Simulation summary

With sX-LDA, we obtain for a sheet of Bi2S2Te in R3m (2 layers) a calculated band gap of 0.56 eV.
Calculations on Mg3IrCu(100) surface in Cmcm, No. 63 (4.4 Å thick) with DFT-PBEsol yield a calculated band gap of 0.00 eV.